PBE gives a Sn-on-Al substitution (SnAl) (site 2 of 2) in defect chalcopyrite CdAl$_2$Te$_4$ (I-4) (sublattice concentration 1/10) a unit cell dimension a of 6.331 Å, a unit-cell parameter c of 12.02 Å, a mean distance between the dopant and its 4 nearest neighbours of 2.945 Å and a volume change per atom of 2.008 %.
LDA predicts that a neutral interstitial Li atom (Li$_{i}$) in BN (P-6m2) (calculated in a cell of 48 atoms) (remark: doubtful: the moment doesn't fit the electron count, so bands are partly filled on this k-mesh) has a total magnetic moment per cell of 0.724 μ_B and a max. atomic spin moment m$_s$ of 0.050 μ_B.
PET-MAD-S 1.6 (machine-learned potential) gives ordered Na$_{0.75}$Li$_{0.25}$GaS$_2$ (P-4) a bulk modulus of 38 GPa.
rev-vdW-DF2 gives a Se-on-I substitution (SeI) (site 2 of 2) in ordered RuBr$_{1.5}$I$_{1.5}$ (Amm2) (sublattice concentration 1/12) (remark: doubtful: it includes the strain energy of another functional's geometry) a substitution energy of 0.43 eV.
PBE predicts that In2PN (P-4m2) has a bulk modulus of 81 GPa.
PBEsol predicts that a Cd-on-Au substitution (CdAu) (site 1 of 3) in Au$_5$CuSn$_6$ (C2/m) (sublattice concentration 1/15) has a mean density of states in a window of roughly ±0.4 eV centred on E$_F$ of 0.394 states/eV per atom.
r2SCAN+D3(BJ)-ATM predicts that Sb4As3Br3 (C2/m) has a mean density of states in a window of roughly ±0.2 eV centred on E$_F$ of 0.108 states/eV per atom.
PBE gives a neutral P vacancy defect (VP) in wurtzite GaP (P6$_3$mc) (biaxial ε$_∥$ = -1.5% on (0001), 36 atoms/cell) a mean outward relaxation of the nearest neighbours around the defect of -0.136 Å and a max. displacement of host atoms of 0.382 Å.
PET-OMAD-S (machine-learned potential) gives a Cd-on-In substitution (CdIn) (site 2 of 2) in BiIn$_2$SbTe$_6$ (Cm) (sublattice concentration 1/6) (remark: doubtful: it includes the strain energy of another functional's geometry) a substitution energy of 0.25 eV.
PBEsol predicts that ScNbSi$_4$ (F222) has an average volume per atom of 15.1 Å³/atom.
PBEsol gives the (100) surface plane of Hf$_3$Ge$_2$ (P4/mbm) (3.5-Å-thick slab) an average nearest-neighbour interatomic distance of 2.742 Å, a film thickness (nucleus to nucleus) of 2.071 Å and a smallest interatomic separation of 2.632 Å.
PET-OMat-S (machine-learned potential) gives the (11-20) surface plane of ordered PbS$_{0.8}$Se$_{0.2}$ (R-3m) (4.2-Å-thick slab) a surface formation energy of 0.18 J/m2.